Computed values

compound  symmetry  case  functional  remark  result
a-InGaZnO$_4$  -  O atom (bonded to 1 Ga and 2 Zn; 2.77 Å from the defect) at an O vacancy (charge +2; the missing O was bonded to 2 Ga and 1 Zn; nearest metals Ga at 2.1 Å, Zn at 2.2 Å, Ga at 2.6 Å, Zn at 3.0 Å and In at 3.2 Å)  LAK on r2SCAN geometries  such values missed their lab check; a learned potential made the glass  ¹⁷O quadrupolar coupling constant C_Q 5.08 MHz
P21/c monoclinic phase of Hf$_{0.5}$Zr$_{0.5}$O$_2$ with Te dopants occupying 3.12% of cation sites  -  stress-free, one quasi-random Zr16Hf15TeO64 cell  DFT (LDA)  not checked against measurements  energy above the polar orthorhombic phase (Pca2_1) -44.8 meV per formula unit
Os  P6$_3$/mmc  O hopping between interstitial positions  r2SCAN+rVV10 on rescaled r2SCAN geometries  the same calculation in r2SCAN missed its lab check on diffusivities; reaching this path from the most stable site may cost more  E$_m$ (3D diffusion, without ZPE) 2.33 eV; activation energy for three-dimensional migration including r2SCAN zero-point energy 2.29 eV
the reaction H2* → 2 H* on Mo(110) precovered with 2.9 (CH3)3CN per nm²  -  1.75 nm² cell  harmonic transition-state theory on rev-vdW-DF2  this method missed its lab check on clean surfaces' barriers  base-10 logarithm of the per-site reverse rate constant in s⁻¹ at 300 °C and unit coverages 3.4; log10 γ (reaction probability per gas-phase collision with the surface, no blocking by the layer, 300 °C) 0.0
amorphous SiOCN with 11% H (modelled as Si40O40N18C10H14)  -  reaction Si-N + NH3 → Si-NH2 + H-N of one molecule with one Si-N bond, at one 1.73 Å bond picked as typical, with the attacked Si bonded to 2 O, 1 N and 1 C, and the leaving N to 3 Si at angles of 116° and 118° to the bond, with the molecule beside it, before it reacts  r2SCAN+rVV10  the glass is a bond-switching model  d(Si–N) between the attacked and leaving atoms 1.73 Å; distance between the attacked Si and the N of the molecule 4.77 Å; distance between the N of the molecule and the transferred H 1.02 Å; distance between the leaving-group nitrogen and the transferring hydrogen 4.84 Å
P21/c ZrO$_2$ co-doped with 3.12% Ga on the cation sublattice and 1.56% F on the anion sublattice  -  stress-free, one quasi-random Zr31GaO63F cell  HSE06 on r2SCAN+rVV10 geometries  not checked against measurements  computed band gap E$_g$ (counting any defect levels) 5.19 eV
reaction HCl* → Cl* + H* on Si-terminated CoSi2(111) precovered with 16.1 Si per nm²  -  1.12 nm² cell  rev-vdW-DF2  not checked against measurements  energy of reaction with all species adsorbed separately -1.45 eV
ligand redistribution WO2Cl2(g) + BH3(g) → WH(O)2Cl(g) + BH2Cl(g)  -  -  collision-limit rate theory on ωB97M-V//ωB97X-D3(BJ)  not checked against measurements; no saddle was found, and the real rate may be far lower  upper bound on log10 k$_{HPL}$ at 100 °C (k in cm³/molecule/s) -11.5; upper bound on log10 k$_{HPL}$ at 200 °C (k in cm³/molecule/s) -10.8; upper bound on log10 k$_{HPL}$ at 300 °C (k in cm³/molecule/s) -10.3; upper bound on log10 k$_{HPL}$ at 400 °C (k in cm³/molecule/s) -10.0
a free-standing (011) film of 5 cation layers cut from non-polar orthorhombic (Pbcn) ZrO2  -  indexed on a 5.0 × 5.6 × 5.2 Å cell, bare  r2SCAN on r2SCAN+rVV10 geometries  not checked against measurements; the Pbcn crystal isn't quite a minimum; it may have no barrier to the lower form; only metastable  surface energy (mean of both faces) 1.72 J m⁻²; energy difference E − E$_m$ (m: bulk monoclinic P21/c phase) 949.7 meV per cation; magnitude of the vacuum potential step across the slab 0.00 eV
1L-MoS$_2$ after adsorption of 8.6 O/nm²  -  reaction 1/2 O2(g) → O(surface), 1.40 nm² cell  rev-vdW-DF2//r2SCAN+rVV10  not checked against measurements; a rebuilt layer, which a real surface needn't reach  ΔE$_r$ averaged over coverage from 0 to this value -1.18 eV; mean ΔE$_{rxn}$ from 5.7 nm⁻² up to this coverage -1.43 eV
hydroxylated ($\bar{1}$11)-oriented monoclinic HfO$_2$ surface with 2.3 × 10¹⁴ terminal and 2.3 × 10¹⁴ bridging OH per cm²  -  band of the bend of OH bonded to two Hf (mixed with the Hf-O stretch of OH bonded to two Hf; the 4th highest in wavenumber of 5 such; one mode per cell) at the reacting site before the step O-H* + O-HfCl3* → (O)2HfCl2* + HCl (earlier: HfCl4 binds at O-H and loses Cl as HCl), 1.3 nm² cell  DFT (PBEsol)  such values missed their lab check in r2SCAN+rVV10; less sure, as it couples to atoms that were held  ν̃_harm 597 cm^-1
(102)[010] symmetric tilt GB in C11b-structure MoSi$_2$  -  -  DFT (r2SCAN)  a lower structure may exist  shortest Mo–Mo interatomic distance 3.04 Å; closest Mo-Si approach 2.46 Å; shortest Si–Si interatomic distance 2.24 Å